With DFT-PBEsol, we obtain for tetragonal ZrRuCoSi2 (I-4m2) an E_f of -0.83 eV/atom.
With DFT-PBEsol, we obtain for tetragonal Cs2RbKS2 (P-4m2) an E_f of -1.04 eV/atom.
With DFT-r2SCAN, we obtain for cubic CuPd2Sn (Fm-3m) (at the lattice parameters of HfPd2Sn) a mean NN distance of 2.840 Å and a Cu-site bond length averaged over the 8 nearest neighbours of 2.840 Å.
With BLYP, we obtain for WC-type HfS (P-6m2) (-2.4% biaxial strain in the (11-20) plane) a density of states within about 0.2 eV of the Fermi energy of 0.073 states/eV per atom, an E_strained − E_unstrained of 16.48 meV atom⁻¹ and an avg. in-plane stress (+ = tension) of -6.251 GPa.